Calculated properties

## gaseous Zn(NMe2), name: (dimethylamido)zinc
binary-encounter-Bethe (BEB) theory on Hartree-Fock orbitals with an ωB97M-V threshold results
remark: not checked against measurements
peak electron-impact TICS: 11.1 Å²
electron energy at the ionization cross section maximum: 75 eV